gaseous OtBu, name: tert-butoxyl radical
functional: ωB97X-D3(BJ)
Hirshfeld spin population on the C atom that bears no H: 0.04
Hirshfeld spin population on the O atom: 0.83

gaseous CH2=CHCN⁺, doublet, cation of: acrylonitrile
functional: ωB97X-D3(BJ)
Hirshfeld spin population on the C atom that bears no H: 0.00
Hirshfeld spin population on the N atom: 0.38